First-principles data

Compound; Symmetry; Case; Method; Result
4H-silicon carbide; P6₃mc; O-on-C substitution next to a B-on-Si substitution, 4H polytype, charge +1, Cs symmetry, local vibrational mode: the highest of 2, mostly of atoms other than the defect's B and O, in a phonon gap; r2SCAN; "fractional contribution to the mode kinetic energy from a C neighbour 1.64 Å away from the B of the defect 0.28; fractional contribution to the mode kinetic energy from a C neighbour 1.63 Å away from the B of the defect 0.26; mode kinetic energy fraction on the larger contributor of 2 nearby C atoms 0.07; fraction of the mode's kinetic energy on a nearby C atom (smaller contribution of 2 such atoms) 0.07; proportion of the vibrational mode's kinetic energy localised on the boron of the defect 0.03"
α-gallium nitride; -; Mg-on-Ga substitution next to a Li-on-Ga substitution, charge -1, C1 but nearly Cs symmetry, local vibrational mode: the 2nd highest of 5, in a phonon gap; r2SCAN; "fraction of the mode's kinetic energy on one N atom 2.01 Å from the defect Li atom 0.31; fraction of the mode's kinetic energy on one N atom 2.05 Å from the defect Li atom 0.29; proportion of the vibrational mode's kinetic energy localised on the lithium of the defect 0.22; vibration angle of the defect's Li atom with respect to the c-axis 82 deg"
ZB indium phosphide; -; Sn-on-In substitution next to a Be-on-In substitution, charge 0, Cs symmetry, local vibrational mode: the highest of 6; r2SCAN; "proportion of the vibrational mode's kinetic energy localised on the beryllium of the defect 0.82; squared amplitude of the normalised mass-weighted eigenvector on a P atom 2.26 Å from the defect Be, larger of 2 such values 0.08; kinetic energy fraction of the mode localized on the smaller contributor of the 2 P neighbors at 2.26 Å from the defect Be 0.08; displacement angle θ relative to ⟨110⟩ (defect Be) 0 deg"